With rev-vdW-DF2, we obtain for cyclo[CCHCH(O)CHCHCH]* + O* → cyclo[CCCH(O)CHCHCH]* + OH* on Ir(211) a transition-state C–H bond length for the bond being broken of 1.59 Å, a forming H-O bond distance at the TS of 1.13 Å, an imaginary frequency of the transition state (magnitude, rigid slab) of 916 1/cm, a total net Bader charge of the adsorbed species in the TS geometry of -1.33 e and a change in forward activation energy on including zero-point energy of -0.18 eV.
With rev-vdW-DF2, we obtain for As substituting for one Rh atom at a depth of 2.3 Å in Al/Rh-terminated RhAl(110) (remark: metastable, as a structure with a displaced host atom lies lower) an As height above the topmost atoms of the clean surface of -1.80 Å, an off-centre displacement of the arsenic atom of 0.46 Å, a nearest As–Rh separation of 2.60 Å, a nearest As–Al separation of 2.66 Å, a Bader charge on As of -0.74 e and a largest atomic displacement in the host lattice of 0.48 Å.
Calculations on a Zn atom (bonded to 5 O; 3.88 Å from the defect) at interstitial H (charge +1; as a hydroxyl; nearest metals Zn at 2.3 Å, Zn at 2.6 Å, In at 2.6 Å, In at 2.6 Å and Ga at 2.8 Å) in amorphous multicomponent oxide with In, Ga and Zn cations in a mole ratio of 5:1:3 with LAK on r2SCAN geometries (remark: such values missed their lab check; a learned potential made the glass; the sign means little, as η is near 1) yield a ⁶⁷Zn NMR quadrupolar coupling parameter C_Q of 19.6 MHz.
With ωB97M-V//ωB97X-D3(BJ), we obtain for gaseous CH2ClCH2Cl (name: 1,2-dichloroethane) a cation relaxation energy (E_relaxed − E_neutral geometry) of -0.68 eV.